First-principles data

## gas-phase ligand exchange Pt(MeCp)(CH3)3 + BCl3 → Pt(MeCp)(CH3)2Cl + BCl2CH3
ωB97X-D3(BJ) results
new Pt–Cl bond length in the first product: 2.32 angstrom
Mayer bond index for the Pt-Cl bond formed in the first product: 0.79
Hirshfeld stockholder charge on the first product's platinum atom: 0.49 e
length of the new boron–carbon bond in the second reaction product: 1.56 angstrom
MBO(B–C) for the new bond in the second product: 1.21
partial atomic charge of boron in the second product (Hirshfeld method): 0.18 e